Within rev-vdW-DF2//r2SCAN+rVV10, the NH$_{3}$ adsorbate on a (111) diamond face whose top carbon atoms each carry one hydrogen atom (molecularly adsorbed at 1.14 per nm²) (remark: not checked against measurements) is found to have an adsorption energy (negative if bound) of -0.12 eV.